At the PBEsol level, AlGa2N3 [Cmc2_1] (under uniaxial strain of +1.2% in the [010] direction) shows a longest distance from N to its first shell of neighbours of 1.956 Å and a mean transverse strain of -0.293 %.
According to PBEsol, Ti6CN5 [P2/m] (+2.4% biaxial strain in the (001) plane) has a longest distance from N to its first shell of neighbours of 2.157 Å and a strain normal to the (001) plane of -1.516 %.
At the PBE+D3(BJ) level, AlB7N8 [Cmm2] shows a longest distance from N to its first shell of neighbours of 1.497 Å.
According to PBEsol, Mo2NbCN2 [Pm] (-2.4% isotropic strain within the (001) plane) has a longest distance from N to its first shell of neighbours of 2.143 Å and a strain normal to the (001) plane of 2.862 %.
At the PBEsol level, GeSi2N4 [Pm] (-1% isotropic strain within the (100) plane) shows a longest distance from N to its first shell of neighbours of 1.831 Å and a strain normal to the (100) plane of 0.781 %.
At the LDA level, ordered Ge0.5Si2.5N4 [Pm] (-2.4% isotropic strain within the (010) plane) shows a longest distance from N to its first shell of neighbours of 1.800 Å and a strain normal to the (010) plane of 1.202 %.
According to PBEsol, Ta3N5 [Cmcm] has a longest distance from N to its first shell of neighbours of 2.247 Å.
According to PBE, In3Ga2AlN6 [Cm] (+0.5% uniaxial strain along [001]) has a longest distance from N to its first shell of neighbours of 2.244 Å.
According to PBEsol, ferroelectric NaNO2 has a longest distance from N to its first shell of neighbours of 1.262 Å.
According to PBE+D3(BJ), ordered TiNCl0.5Br0.5 [Pmm2] (-0.75% isotropic strain within the (001) plane) has a longest distance from N to its first shell of neighbours of 2.000 Å and a strain normal to the (001) plane of 0.607 %.
At the r2SCAN level, YInAlN3 [Imm2] (under 4 GPa) shows a longest distance from N to its first shell of neighbours of 2.409 Å and a change in volume of -2.008 %.
At the PBE level, ordered Sn1.5Ge0.5SiN4 [Pm] (under uniaxial strain of +0.75% in the [010] direction) shows a longest distance from N to its first shell of neighbours of 2.086 Å and a mean transverse strain of -0.127 %.
At the PBEsol level, V4Co4N [Imm2] (under uniaxial strain of -1% in the [010] direction) shows a longest distance from N to its first shell of neighbours of 1.934 Å and a mean transverse strain of 0.443 %.
At the r2SCAN level, Ti3N2O3 [Cm] (+1% biaxial strain in the (010) plane) shows a longest distance from N to its first shell of neighbours of 2.153 Å and a strain normal to the (010) plane of -0.809 %.
At the PBEsol level, ordered Hf1.5Zr0.5CN [Pm] (under uniaxial strain of +0.5% in the [001] direction) shows a longest distance from N to its first shell of neighbours of 2.319 Å and a mean transverse strain of -0.110 %.
At the PBEsol level, Ge2SiN4 [Pm] (+2% isotropic strain within the (001) plane) shows a longest distance from N to its first shell of neighbours of 1.884 Å and a strain normal to the (001) plane of -1.612 %.
At the PBEsol level, HfZr2N3 [Cmcm] (-3% isotropic strain within the (001) plane) shows a longest distance from N to its first shell of neighbours of 2.296 Å and a strain normal to the (001) plane of 1.252 %.
According to PBEsol, In2Ga2N3As [Pmm2] (+0.5% isotropic strain within the (100) plane) has a longest distance from N to its first shell of neighbours of 2.183 Å and a strain normal to the (100) plane of -0.405 %.
At the PBE level, Sc2InAlN4 [P2/m] (-3% biaxial strain in the (010) plane) shows a longest distance from N to its first shell of neighbours of 2.267 Å and a strain normal to the (010) plane of 1.749 %.
At the PBEsol level, Pb2ZrGeN4 [Cm] (-3% biaxial strain in the (100) plane) shows a longest distance from N to its first shell of neighbours of 2.307 Å and a strain normal to the (100) plane of 2.942 %.
At the PBEsol level, ordered Hf0.2Zr0.6Ti0.2N [Cm] (under uniaxial strain of +2.4% in the [001] direction) shows a longest distance from N to its first shell of neighbours of 2.342 Å and a mean transverse strain of -0.685 %.
At the PBEsol level, Ti2HfCN2 [Immm] (-0.8% biaxial strain in the (100) plane) shows a longest distance from N to its first shell of neighbours of 2.188 Å and a strain normal to the (100) plane of 0.457 %.
According to r2SCAN, Ti3MoCN [Imm2] (under uniaxial strain of -3% in the [010] direction) has a longest distance from N to its first shell of neighbours of 2.104 Å and a mean transverse strain of 0.704 %.
According to PBE, InAl2N3 [Cm] (-2.4% isotropic strain within the (010) plane) has a longest distance from N to its first shell of neighbours of 2.163 Å and a strain normal to the (010) plane of 1.847 %.